DFT results

CaAgWReO8 (No. 13) | r2SCAN | net magnetic moment μ 0.00 μB per atom
RbSnF3 (No. 62) | r2SCAN | net magnetic moment μ 0.00 μB per atom